DFT results

[r²SCAN] orthorhombic Pr11Ni4In9 (Cmmm), (100) surface plane, 2 Pr termination above Pr: perpendicular relaxation of the outermost praseodymium atoms away from the slab's central plane = -0.18 angstrom